{"compound": "MoP", "space_group": "F-43m", "method": "PET-OMat-S (machine-learned potential)", "ΔE relative to the WC-type structure [meV/atom]": 892.0}
{"compound": "NbN", "space_group": "P-62m", "method": "PET-OMAD-S (machine-learned potential)", "ΔE relative to the WC-type structure [meV/atom]": 57.95}